Calculated properties

Task: estimate the rev-vdW-DF2//r2SCAN+rVV10 result for the reaction O-H* + AlMe3 → O-AlMe2* + CH4 (first ligand exchange) on hydroxylated anatase-phase TiO2 (001), terminal OH site density 4.7 per nm² (1.28 nm² surface cell) (remark: not checked against measurements; other bonds change too).
Answer: E(separated products) − E(separated reactants) -2.33 eV and reaction energy ΔE, separated reactants → adsorbed products (before desorption) -2.14 eV

Task: estimate the rev-vdW-DF2//r2SCAN+rVV10 result for the etch step (*Si)2(*SiH)SiCl + HCl(g) → (*Si)(*SiH)SiCl2 + *SiH (HCl breaking the Si-Si back bond) on mono-H-terminated Si(100)-(2×1) (one H bonded to each dimer atom) (1.18 nm² surface cell) (remark: not checked against measurements; other bonds change too).
Answer: energy of reaction, separated reactants to product -0.11 eV

Task: estimate the HSE06-D3(BJ)//r2SCAN+rVV10 result for the etch step Br2(g) → Br (on 1 Ge) + Br (on 1 Si) (Br2 breaking its Br-Br bond) on bare Si0.5Ge0.5(100), with buckled dimers (p(2×2)) (1.22 nm² cell) (remark: not checked against measurements; one random arrangement of the alloy).
Answer: relative energy of the product (separated reactants = 0) -4.48 eV

Q: What does r2SCAN+rVV10//rev-vdW-DF2 give for CH3OH* → CH3O* + H* on the Si-terminated NbSi2(10-12) surface (remark: not checked against measurements)?
A: The reaction energy with each species adsorbed separately is -1.43 eV.

Task: estimate the optB88-vdW//rev-vdW-DF2 result for the reaction CCC(C)O* → CCO* + C2* on Mo(110) (remark: not checked against measurements).
Answer: reaction energy with each species adsorbed separately -0.85 eV

Task: estimate the HSE06-D3(BJ)//r2SCAN+rVV10 result for the reaction N-H* + Hf(NO3)4 → N-Hf(NO3)3* + HNO3 on AlN(0001) fully covered by NH2 and NH3 in a 3:1 ratio, one per top Al site (1.00 nm² supercell) (remark: not checked against measurements; the polar slab has an unscreened field).
Answer: E(separated products) − E(separated reactants) -0.46 eV

Task: estimate the ωB97M-V//r2SCAN+rVV10 result for the reaction O-H* + HfCp(NMe2)3 → O-Hf(C5H5)(NMe2)2* + HNMe2 (HfCp(NMe2)3 = (cyclopentadienyl)tris(dimethylamido)hafnium) at a full inhibitor layer of hexanethiol (bound by HexSH + OH* → C6H13S* + H2O; 4.2 per nm²), less one molecule per cell, on amorphous HfO2 with 6.7 OH/nm² (1.19 nm² supercell) (remark: not checked against measurements; a surface atom is drawn up, over an unknown barrier; one patch of a glass that a learned potential made).
Answer: energy change of reaction from isolated reactants to adsorbed products 0.01 eV and E(separated products) − E(separated reactants) 0.19 eV

Q: What does rev-vdW-DF2 give for the dissociation of adsorbed NO into adsorbed N and O on Rh(211) (remark: not checked against measurements)?
A: The reaction energy with each species adsorbed separately is -1.04 eV.